First-principles data

When Al0.875Ga0.125As0.6875P0.3125/In0.375Ga0.625P on GaAs(110) is calculated with HSE06 with spin–orbit coupling, the electron barrier from the first layer into the second is 0.100 eV, the hole barrier from the first layer into the second is -0.146 eV, the calculated first layer's gap is 1.982 eV and the calculated second layer's gap is 1.935 eV.

When the IrSi–Si(110) interface, with interfacial As is calculated with r2SCAN with HSE06 band edges (remark: this method failed its lab check), the electron barrier is 0.36 eV and the hole barrier is 0.75 eV.

When Pnma Sr3GeO(100) on Pm-3m BaZrO3(110) is calculated with r2SCAN+rVV10 with HSE06 band edges, the valence offset (film less substrate) is 4.57 eV and the conduction offset (film less substrate) is 0.55 eV.

We ran r2SCAN with HSE06 band edges on the HfGe2–In2AsP(001) interface (remark: this method failed a lab check: a barrier's change between two contacts on one III–V crystal; this method failed a lab check: a barrier's change between two nitrides or other such compounds on Si or Ge) and found that its electron barrier is 0.02 eV and its hole barrier is 0.74 eV.